ωB97X-D3(BJ) gives gaseous OsBr (name: osmium monobromide) a R_Os–Br of 2.295 Å.